Calculated properties

| crystal | symmetry | case | method | result |
|---|---|---|---|---|
| FeSb | Cmcm | -2.4% biaxial strain in the (001) plane | PBEsol | net magnetic moment μ 0.00 μB/atom |
| Nb2WVO8 | Cmm2 | - | r2SCAN | electronic density of states near the Fermi level (within about 0.4 eV) 0.249 states/eV per atom; spin polarisation near the Fermi level 27.51 %; largest single-site spin moment (m_max) 1.995 μB |